DFT results

Crystal; Space group; Method; Formation energy [eV/atom]
Mn4NF5; P-1; r2SCAN+U; -2.17
SrMnTc2O6; Imm2; r2SCAN+U; -2.14
SrOs2As2; I4/mmm; r2SCAN+rVV10; -0.40
HfTi2H4; Fd-3m; DFT (r2SCAN); -0.50
Li2BaMnV2O8; P-3; r2SCAN+U; -2.63
KPtTl; Pnma; DFT (r2SCAN); -0.25
KTlCl4; I41/a; r2SCAN+rVV10; -1.42
Ni5O6; P4/mmm; r2SCAN+U; -0.99
CsSiF5; Imm2; hybrid DFT (HSE06); -3.29
CaMn2(OH)8; I41/a; r2SCAN+U+rVV10; -1.60
IrTeBr; P63mc; r2SCAN+rVV10; -0.31
orthorhombic osmium diboride; Pmmn; DFT (PBE); -0.21
thallium tetrafluoroaluminate; P2/c; DFT (r2SCAN); -3.19
Cd2TeSe; R3m; r2SCAN+rVV10; -0.60
RhPd2H5; I-4m2; DFT (r2SCAN); -0.04
Ni2S5; P21; DFT (PBE); -0.21
La2Ni5B4; C2/m; DFT (r2SCAN); -0.48
K5Fe3Cl12; Fmm2; r2SCAN+U+rVV10; -1.70
Mn8Co3Ni2Pd3; Pm-3m; DFT (r2SCAN); -0.28
Mg2As2O5; C2/c; DFT (PBE); -1.90
NbMnNi2; Fm-3m; DFT (r2SCAN); -0.14
Co3FeO6; R3; DFT (PBE); -1.07
MnAg11O2; C2/m; DFT (r2SCAN); -0.41
Li3TaSe4; P-43m; r2SCAN+rVV10; -1.13
Pd2AuHg; Fm-3m; DFT (PBE); -0.17
Cd(NH3)I2; R3m; optB86b-vdW; -0.41
La5C2I9; P-1; r2SCAN+rVV10; -1.51
CsBi; P21/c; r2SCAN+rVV10; -0.54
Zr6Al2O; Fm-3m; DFT (r2SCAN); -0.87
MnFeSe2; P-4m2; DFT (r2SCAN); -0.59
MgBe3Se4; I-42m; r2SCANh; -1.05
GdLuPb; P63/mmc; DFT (r2SCAN); -0.46